orthorhombic Fe2NiSn3 in No. 65 by PBEsol -> unit cell dimension a 5.152 angstrom, b-axis lattice constant 9.181 angstrom, lattice parameter c 4.291 angstrom, D_calc 8.616 g/cc, average nearest-neighbor distance 2.590 angstrom, mean Ni–neighbor distance (10 nearest neighbors) 2.621 angstrom